Calculated properties

DFT (PBE) gives N₃Na₃W [Cc, monoclinic] (+1% equibiaxial strain in (010)) a maximum distance from Na to its first-shell neighbors of 2.832 angstrom and an εzz (z normal to the (010) plane) of -0.926 %. DFT (PBE) gives Na₄O₄Si [P1̄, triclinic] (-2% axial strain in the [010] direction) a maximum distance from Na to its first-shell neighbors of 2.503 angstrom and a mean ε_trans of 0.500 %. DFT (PBEsol) gives LiNa₂Ni₃O₆ [P1̄, triclinic] (-3% equibiaxial strain in (010)) a maximum distance from Na to its first-shell neighbors of 2.320 angstrom and an εzz (z normal to the (010) plane) of 2.664 %. r2SCAN meta-GGA gives Na2ZnBr4 [Pnma] (-2.25% biaxial strain in the (001) plane) a maximum distance from Na to its first-shell neighbors of 2.981 angstrom and an εzz (z normal to the (001) plane) of 1.611 %. DFT (PBE) gives Na4ZrCO6 [C2] (-1.5% biaxial strain in the (010) plane) a maximum distance from Na to its first-shell neighbors of 2.585 angstrom and an εzz (z normal to the (010) plane) of 1.792 %. DFT (PBEsol) predicts that F₃Li₂Na [Immm, orthorhombic] (under 4.5 GPa) has a maximum distance from Na to its first-shell neighbors of 2.186 angstrom and a dilatation ΔV/V of -6.255 %. r2SCAN meta-GGA predicts that Ga₄Na₉ [Cmcm, orthorhombic] (under 2 GPa) has a maximum distance from Na to its first-shell neighbors of 3.796 angstrom and a dilatation ΔV/V of -9.209 %. DFT (PBEsol) gives CdNa [Pmmn, orthorhombic] (-1.2% axial strain in the [100] direction) a maximum distance from Na to its first-shell neighbors of 3.463 angstrom and a mean ε_trans of 0.207 %.